r2SCAN+rVV10 run on amorphous InGaZnO4 with 6.9 OH per nm², surface Zn atom (bonded to 4 O, and to Cl of the adsorbate; 3.4 Å below the adsorbate-free surface's top heavy atom) beside intact adsorbed SiCl4, coverage 0.86 per nm² (remark: one small patch, and a learned potential made the glass; the surface is metastable, as it has a lower form; at best metastable, as a reacted form is lower) finished: shortest bond length Zn-O = 1.92 Å, longest bond length Zn-O = 2.19 Å, bond length Zn-Cl (to the adsorbate) = 2.50 Å